DFT results

LDA on r²SCAN+rVV10 geometries predicts that a freestanding (111)-oriented Hf<sub>0.5</sub>Zr<sub>0.5</sub>O<sub>2</sub> thin film 6 cation layers thick, cut from the ferroelectric orthorhombic Pca2_1 phase (polar axis c, Hf and Zr in alternate planes, 1×2 cell, with 2 × (OH⁻ added on the positive face and H⁺ added on the negative face), doped with 1 Si for Hf per 91 Å² cell, dopants in the outermost cation layer at the polarization's positive face) (remark: not checked against measurements; includes a lasting rearrangement of the host) has a Si incorporation energy with uptake of α-cristobalite SiO2 and release of monoclinic HfO<sub>2</sub> of 0.303 eV per Si.